Sn$_{3}$Ge$_{9}$Si$_{2}$ (P1), neutral Ge-site vacancy (site 8 of 9), relative to the pure elements, supercell of 28 atoms | DFT-HSE06 (remark: doubtful: it includes the strain energy of another functional's geometry) | formation energy: 2.19 eV
Pb2Cd2SSe3 (P1), neutral O interstitial, 32-atom cell, from the pure elements | r2SCAN+rVV10 (remark: doubtful: it includes the strain energy of another functional's geometry) | formation energy: -0.32 eV